crystal; space group; case; functional; remark; result
coherently strained Al film on bare ZrN(100); -; -; GGA-PBEsol; the same calculation in r2SCAN+rVV10 missed its lab check on wetting; "per-atom energy of deposited monolayer 1 relative to the unstrained bulk metal (negative if the film wets the substrate) 0.06 eV; energy per atom to add ML 2, referenced to strain-free bulk metal 0.13 eV; energy per atom to add ML 3, referenced to strain-free bulk metal 0.18 eV; change in surface free energy from the first ML at 0 K, with the metal chemical potential set to the bulk metal 0.10 J m-2; per-atom atomization energy of the first adsorbed monolayer, to free atoms and the bare substrate 3.75 eV"
the hcp Ru(0001) / 3 atomic planes of Ta-terminated WC-type TaN(0001) / hcp Ru(0001) junction; -; listed from the bottom up, matched at 16:13:16 surface cells, strained by up to 1.4%, each crystal's close-packed rows turned from the last one's by 14° then 14°; r²SCAN; "an idealized interface; a layer is distorted or partly rebuilt; a lower structure may exist"; "spacing between the last plane of the lower Ru and the terminal TaN plane 2.27 Å; shortest Ru-N contact at the bottom TaN-on-Ru interface 3.65 Å; shortest Ru-Ta contact at the bottom TaN-on-Ru interface 2.47 Å"
nickel; Fm-3m; H–vacancy complex, FM order, CN(H–Ni) = 5; r²SCAN on rescaled RPBE geometries; this functional tends to overestimate metals' moments; "ZPE-uncorrected E_bind(H_i–vacancy) with attraction taken as positive 0.32 eV; ZPE-corrected binding energy E_b between interstitial H and the vacancy (RPBE ZPE, positive when binding is favourable) 0.33 eV"
freestanding (101)-oriented rutile GeO₂ (P42/mnm) film 6 cation layers thick; -; biaxial strain ε = -2%, bare surfaces; r²SCAN on r²SCAN+rVV10 geometries; not checked against measurements; "surface energy per unit area (mean of both faces, relative to the equally strained crystal) 1.72 J m-2; energy relative to the bulk rutile (P42/mnm) phase without strain 440.3 meV per cation; energy of the equally strained crystal that it was cut from relative to the bulk rutile (P42/mnm) phase without strain 42.4 meV per cation; absolute difference in E_vac between the top and bottom surfaces 0.00 eV"
isolated neutral Ba–Re atom pair; -; projectile: Re, target: Ba at rest, energy: lab frame, scattering: classical, potential: repulsive part, state: lowest found; scalar-relativistic r²SCAN; not checked against measurements; "nuclear contribution to the stopping cross section at 236 eV 650 eV Å²; nuclear contribution to the stopping cross section at 707 eV 1300 eV Å²; nuclear contribution to the stopping cross section at 2356 eV 2530 eV Å²; nuclear contribution to the stopping cross section at 7068 eV 4280 eV Å²"
Σ5 (310)[001] symmetric tilt CSL boundary in L1₂ Al₃Sc with Sc substituted by S; -; on a Sc site at a distance of 2.5 Å from the grain boundary plane, 1 solute atom per 1.06 nm² of boundary; r²SCAN; "not checked against measurements; the solute relaxes over 1 Å off that site"; impurity segregation energy with respect to a substitutional lattice site in bulk Al₃Sc (negative if bound) -1.74 eV
zinc oxide; -; N_O-Ga_Zn, charge state 0; r²SCAN; -; "2-atom average of the Zn net atomic charge (Bader) at 3.8 Å from the defect center 1.27 e; Zn Bader charge (one atom, 4.1 Å from the defect center) 1.27 e"
a single Ir adatom on Ru(0001) under 3% of biaxial compression; -; -; transition-state theory on PBEsol with r²SCAN+rVV10's prefactor; not checked against measurements; "per-path rate constant for hopping in the lowest-barrier direction at 25 °C 470000 s⁻¹; per-path rate constant for hopping in the lowest-barrier direction at 100 °C 1.1e+07 s⁻¹; per-path rate constant for hopping in the lowest-barrier direction at 250 °C 3.6e+08 s⁻¹; per-path rate constant for hopping in the lowest-barrier direction at 400 °C 2.6e+09 s⁻¹"
Br₂ adsorbed on the amorphous Al₂O₃ surface carrying 7.2 OH per square nanometre; -; coverage 0.90 × 10¹⁴ cm⁻², molecular state; r²SCAN+rVV10; "one small patch, and a learned potential made the glass; the surface is metastable, as it has a lower form; a bond of the surface opens"; "Bader charge on the adsorbate (net, positive for electron loss) -0.17 e; change in vacuum level on adsorption 0.33 eV"
GeO₂ on (001) germanium (model 2); -; "O atom (bonded to 3 Ge at 1.85 to 1.95 Å; 1.9 Å from the defect's centre; 1.0 Å into the Ge from the interface) at a Ge dangling bond (backed by two O and one Ge) (charge +1; 0.2 Å into the amorphous GeO2 from the interface) in a stack"; r²SCAN ΔSCF on HSE06 geometries; "atoms' shifts narrowly missed their lab check; one small model of the interface; includes this model's interface dipole"; O 1s core-level shift with respect to the mean binding energy in the interior of a-GeO₂ without the defect 0.30 eV
SrAg4Sb2; R-3m; r2SCAN structure; LAK + Boltzmann transport with a constant mean free path; "the same calculation in r2SCAN missed its lab check; the mean Hall coefficient's sign depends on the scattering that is assumed"; "ordinary R_H at 295 K (H ∥ a, low-field limit, negative if electron-like) -46.7 ×10⁻¹⁰ m³/C; R_H (ordinary, B → 0, B ∥ c, T = 295 K, negative if electron-like) 43.7 ×10⁻¹⁰ m³/C; ordinary R_H at 295 K (low-field limit, directional average, negative if electron-like) -16.6 ×10⁻¹⁰ m³/C"
rs-Al₀.₆₇Sc₀.₃₃N with 25 cation% Ga; -; σ = 0, single SQS configuration, Al₂₀Sc₁₆Ga₁₂N₄₈; GGA-PBEsol; -; a-axis lattice parameter 4.251 Å
gas-phase reaction AlMe2I → AlMe2 + I; -; -; PBE0-D3(BJ); not checked against measurements; "DH_298 (bond dissociation enthalpy) 354.6 kJ mol⁻¹; molar reaction entropy Δ_rS_m at 298 K and 1 bar 121 J/(mol K)"
gaseous CHF2O; -; name: difluoromethoxy radical; PBE0-D3(BJ)//ωB97X-D3(BJ); not checked against measurements; "vertical ionization energy 13.02 eV; adiabatic IE with rearrangement upon ionization 7.40 eV; electron affinity at the fixed neutral geometry 2.93 eV; vertical detachment energy of the anion 4.24 eV"
c-boron phosphide; -; O_P, -1 charge state, O displaced from the lattice site on relaxation, without phonon–carrier scattering; r²SCAN + T-matrix and Boltzmann transport; this method missed its lab check on dopants that give free carriers; "defect concentration for a 10% reduction in lattice thermal conductivity at room temperature 2.2e+18 cm⁻³; defect concentration for a 50% reduction in lattice thermal conductivity at room temperature 3.5e+19 cm⁻³"
amorphous In-Zn oxide (In:Zn = 1:3); -; Zn atom (bonded to 4 O at 1.93 to 2.07 Å), defect-free, quenched sample 1; LAK on r²SCAN geometries; "such values missed their lab check; a learned potential made the glass"; C_Q (e²qQ/h) of ⁶⁷Zn 12.4 MHz
Mo(110)-(2×1)-O (0.5 ML, threefold hollow sites); -; tricarbonyl(2,3-dimethylbutadiene)ruthenium adsorbed, slab cell with a surface area of 1.12 nm²; optB88-vdW//r²SCAN+rVV10; "not checked against measurements; includes a rearrangement of the surface"; ΔE_ads for the molecularly adsorbed state (negative = stable) -1.96 eV
the reaction CF3* → CF2* + F* on Rh(111); -; -; harmonic transition-state theory on rev-vdW-DF2; this method missed its lab check on barriers; "log10 of the forward rate constant in s⁻¹ at 200 °C 9.2; log10 of the forward rate constant in s⁻¹ at 300 °C 9.8; log10 of the forward rate constant in s⁻¹ at 400 °C 10.3; lg(k_rev/s⁻¹) at 300 °C, site-normalised, unit coverages 8.6"
Si-O bond breaking by HF₂⁻(aq) in SiO₂ modeled as a Si(OSiH₃)(OH)₂-OH cluster; -; 1 M etchant, 3 more waters treated explicitly, associative channel; LC-ωPBE-D3(BJ)/SMD//B3LYP-D4; this method missed its lab check; "free energy of the pre-reaction complex with respect to the isolated reactants at 25 °C 9.8 kJ mol⁻¹; activation free energy ΔG‡ from the isolated reactants to TS1 at 25 °C (H transfer with formation of the Si-F bond) 52.7 kJ mol⁻¹; G_rel of the 1st intermediate (adduct, T = 25 °C, referenced to separated reactants) 34.6 kJ mol⁻¹; G(TS2, 2 H transfers) − G(separated reactants) at 25 °C 42.2 kJ mol⁻¹; Gibbs free energy of the second intermediate (adduct) relative to the separated reactants at 25 °C 32.5 kJ mol⁻¹; Gibbs free energy of TS3 (Si-O bond cleavage) relative to the separated reactants at 25 °C 38.6 kJ mol⁻¹"
silicon; -; Fe_Si, charge +1, spin 3/2, about Cs symmetry, nucleus: Si with 4 Si at 2.32 to 2.36 Å, 3.95 Å from the atom with the most spin, mean of 2 alike; PBEsol on HSE06 geometries; "not fully relaxed; another electronic state than HSE06's; may be spin-contaminated; not a gapped ground state in this method; sensitive to the k-mesh; the isotropic part lacks core polarization"; "isotropic hyperfine interaction with the ²⁹Si nucleus -5.71 MHz; anisotropic part b of the silicon-29 hyperfine interaction (where A∥ = a + 2b) -1.54 MHz"
single Ag atom on free-standing ML 1H-MoS₂ with an in-plane S divacancy, both vacancies in the top face at adjacent sites; -; as adsorbed, incident from above, supercell with 79 atoms in the sheet; HSE06+rVV10 on r²SCAN+rVV10 geometries; -; "highest occupied eigenvalue aligned to the electrostatic vacuum potential on the atom's side -5.46 eV; absolute LUMO level on the vacuum scale, atom side -4.61 eV"
2-atom Cu cluster on bare hexagonal La2O3(0001); -; lowest-energy structure found, unreacted with the surface; HSE06+D3(BJ)//r²SCAN+rVV10; the same calculation in r2SCAN+rVV10 missed its lab check; "cluster binding energy per atom vs. separated adatoms on the surface (positive = bound) 0.77 eV; adatom detachment energy (one atom, final state an isolated adatom) 1.55 eV; cluster binding energy per atom with respect to atoms in vacuum (> 0 if bound) 1.88 eV"
reaction Ir(cod)(Cp)* + O* → Ir(cod)* + cyclo[CH(O)CHCHCHCH]* on Ir(211); -; cod: 1,5-cyclooctadiene; RPBE//rev-vdW-DF2; this method puts whole depositions too far uphill; reaction energy for separately adsorbed reactants and products -2.43 eV
a bilayer of α-In2Se3 (fourfold side up) on α-In2Se3 (fourfold side down) in AbBcA BaCcB stacking; -; under a vertical pressure of 8 GPa, sites lettered from the bottom, anions in capitals; HSE06 on r²SCAN+rVV10 geometries; "not checked against measurements; a layer's own planes slip at some shifts, so it may keep its form only by symmetry; the stacking is a saddle in r2SCAN+rVV10 once the layers' own planes may shear"; calculated energy band gap 0.82 eV
tetragonal (P42/nmc) HfO2 with Si on 6.25% of the cation sites; -; clamped to the polar phase's (111) plane at -2% biaxial strain, in its own lowest orientation, one quasi-random Hf30Si2O64 cell; HSE06 on r²SCAN+rVV10 geometries; "not checked against measurements; the tetragonal cell is distorted, and is tetragonal only on average"; "HOMO energy relative to the polar Pca2_1 film, anion-aligned -0.09 eV; anion-aligned conduction band edge, with the polar Pca21 film's conduction band edge as zero 0.01 eV"
aqueous conversion of [TiF2(OH)2(H2O)2] (distorted octahedral, singlet) to [TiOF2(H2O)2] (square pyramidal, singlet); -; balanced with H2O(l); r²SCAN-D4/SMD//B3LYP-D4 with no outer waters; not checked against measurements; ΔG⦵ at 25 °C 25.7 kJ mol⁻¹
zincblende silicon carbide; -; Be_Si; r²SCAN; -; "number of unpaired electrons in the -1 charge state 1; number of unpaired electrons in the -2 charge state 0.0; local magnetic moment on the Be atom in charge state -1, within its PAW sphere 0.02 μ_B"
amorphous phase of In-Ga-Zn-O with 10:1:1 cation stoichiometry; -; 6 Ga atoms, defect-free, melt-quenched sample 3; r²SCAN with semicore states; "such values missed their lab check; a learned potential made the glass"; "all-site mean magnitude of C_Q (eQV_zz/h) for ⁷¹Ga 12.9 MHz; site-averaged magnitude of the ⁷¹Ga NMR quadrupolar coupling C_Q (3 sites with 5 O in the first coordination shell) 12.0 MHz"
H-free amorphous silicon oxycarbide with 9 at.% C (Si₄₂C₁₀O₆₄ model); -; reaction Si-O + HF → Si-F + H-O of one molecule with one Si-O bond, attack on Si bonded to 3 O and 1 C, cleaving one 1.7 Å bond to O that bridges 2 Si at 125°, site chosen for low TS energy; transition-state theory on r²SCAN+rVV10; "not checked against measurements; the glass is a bond-switching model; no tunnelling or back reaction"; "log₁₀(k_0/s⁻¹) at 25 °C, with the zero-point term absorbed into the prefactor k_0 13.1; log10 of the first-order rate constant in s⁻¹ at 400 °C for a molecule adjacent to the bond 9.4; log₁₀ of the pseudo-first-order rate constant per bond in s⁻¹, in equilibrium with gas at 1 bar and 400 °C 6.0; log₁₀(k_0/s⁻¹) at 400 °C, with the zero-point term absorbed into the prefactor k_0 12.3; log10 of the first-order rate constant in s⁻¹ at 900 °C for a molecule adjacent to the bond 10.4; log₁₀ of the pseudo-first-order rate constant per bond in s⁻¹, in equilibrium with gas at 1 bar and 900 °C 5.9"
ThCr2Si2-type ScCo₂Si₂; -; -; r²SCAN; not checked against measurements; "Sc-s fraction of the projected DOS at the Fermi energy 1 %; PDOS_Sc-p(E_F)/ΣPDOS(E_F) 1 %; Sc d contribution to the projected density of states at the Fermi level 29 %; Co-s fraction of the projected DOS at the Fermi energy 1 %; PDOS_Co-p(E_F)/ΣPDOS(E_F) 3 %; Co d contribution to the projected density of states at the Fermi level 45 %"
amorphous In-Ga mixed oxide with a molar In-to-Ga ratio of 3:1; -; O atom (bonded to 3 In and 1 Ga at 1.86 to 2.55 Å), defect-free, melt-quenched sample 1; r²SCAN with semicore states; "such values missed their lab check; a learned potential made the glass"; ¹⁷O quadrupolar coupling constant C_Q 3.45 MHz
O vacancy near the SiO₂/Al₀.₂₅Ga₀.₇₅N interface, polar faces of Al₀.₂₅Ga₀.₇₅N; -; 1.0 Å into the amorphous SiO2 from interface 1, the metal face, (0001), of Al0.25Ga0.75N against SiO2, total charge 0, reaction: the O vacancy + H2 → 2 H on its cations; r²SCAN; "one path at one site in one model; the reactants have a lower arrangement; not checked against measurements"; "forward reaction barrier 0.41 eV; ΔE_rxn -0.92 eV"